Computed values

amorphous HfO2 film surface with an areal OH density of 6.7/nm², reaction O-H* + Hf(NMe2)4 → O-Hf(NMe2)3* + HNMe2 (Hf(NMe2)4 = tetrakis(dimethylamido)hafnium) at a full inhibitor layer of phenylphosphonic acid (bound by PhPO3H2 + OH* → PC6H5O3* + H* + H2O; 3.3 per nm²), 1.19 nm² cell; optB88-vdW//r2SCAN+rVV10 (remark: not checked against measurements; a surface atom is drawn up, over an unknown barrier; one patch of a glass that a learned potential made); ΔE_rxn (separated reactants → adsorbed products): 0.56 eV; overall energy change of reaction from isolated reactants to isolated products: 0.11 eV
α-cristobalite SiO2(101) surface with 4.9 OCH3 groups per nm², reaction RuO4 → RuO4* (with its Ru=O added across a bond of the surface's Si, which opens), 1.63 nm² cell; rev-vdW-DF2//r2SCAN+rVV10 (remark: not checked against measurements; the product is barely a minimum); ΔE_rxn (separated reactants → adsorbed products): 1.63 eV
clean TiN(100), reaction C4H10O3P* + H2 → BuPO3H2 + H* at a full inhibitor layer of butylphosphonic acid (bound by BuPO3H2 → PC4H10O3* + ½ H2; 5.6 per nm²), 1.78 nm² cell; rev-vdW-DF2//r2SCAN+rVV10 (remark: r2SCAN+rVV10 missed its lab check on layers' densities and losses); ΔE_rxn (separated reactants → adsorbed products): 2.24 eV; overall energy change of reaction from isolated reactants to isolated products: 3.61 eV; desorption energy E_des of the gas-phase product: 1.37 eV